zircon-type HfSiO4, fluorine–yttrium defect pair (FO–YHf), charge 0, atom: Y with 7 O at 2.15 to 2.39 Å and 1 F at 2.32 Å, part of the defect by HSE06 ΔSCF on r²SCAN geometries (remark: such values missed their lab check, which had only other elements) => core-level Y 3d binding-energy shift (relative to Y on Hf's site at charge -1) 0.64 eV
AlN, yttrium–nitrogen defect pair (Y_Al–N_i), charge -1, atom: Y with 6 N at 2.18 to 2.83 Å, part of the defect by PBEsol ΔSCF on r²SCAN geometries (remark: such values missed their lab check, which had only other elements) => core-level Y 3d binding-energy shift (relative to Y on Al's site at charge 0) -1.23 eV